LiBaLuS3 (space group Cmcm, no. 63)
functional: r2SCAN meta-GGA
d_NN(Li–S): 2.36 Å
d_NN(Lu–S): 2.67 Å
d_NN(Ba–S): 3.16 Å

LaMnSi2 (space group Pnma, no. 62)
functional: r2SCAN meta-GGA
d_NN(Mn–Si): 2.44 Å
distance between nearest silicon atoms: 2.46 Å
d_NN(La–Si): 3.10 Å

CoPtAsO6 (space group P-31c, no. 163)
functional: r²SCAN+U
d_NN(As–O): 1.84 Å
d_NN(Pt–O): 1.98 Å
d_NN(Co–O): 2.09 Å

B2 YAl
functional: r2SCAN meta-GGA
d_NN(Y–Al): 3.12 Å

Ca4IrSn8 (space group Pmm2)
functional: r2SCAN meta-GGA
d_NN(Ir–Sn): 2.57 Å
distance between nearest tin atoms: 2.92 Å
d_NN(Ca–Sn): 3.19 Å

ZrTa2Co9 (space group R-3m, no. 166)
functional: r2SCAN meta-GGA
distance between nearest cobalt atoms: 2.36 Å
d_NN(Ta–Co): 2.74 Å
d_NN(Zr–Co): 2.75 Å

FrP (space group P212121, no. 19)
functional: r²SCAN+rVV10
distance between nearest phosphorus atoms: 2.25 Å
d_NN(Fr–P): 3.48 Å

Cr3Nb(PO4)6 (space group R3, no. 146)
functional: r²SCAN+U
d_NN(P–O): 1.52 Å
d_NN(Cr–O): 1.86 Å
d_NN(Nb–O): 1.94 Å

yttrium borate (YBO3) (space group Ama2, no. 40)
functional: r2SCAN meta-GGA
d_NN(B–O): 1.37 Å
d_NN(Y–O): 2.25 Å

Bi2MnRuO8 (space group Cmmm)
functional: r²SCAN+U
d_NN(Ru–O): 1.93 Å
d_NN(Mn–O): 1.94 Å
d_NN(Bi–O): 2.14 Å

La7Bi2SbN2 (space group I4/mmm)
functional: r²SCAN+rVV10
d_NN(La–N): 2.41 Å
d_NN(La–Bi): 3.42 Å
d_NN(La–Sb): 3.46 Å

TlPtIO6 (space group P312, no. 149)
functional: r2SCAN meta-GGA
d_NN(I–O): 1.92 Å
d_NN(Pt–O): 2.01 Å
d_NN(Tl–O): 2.82 Å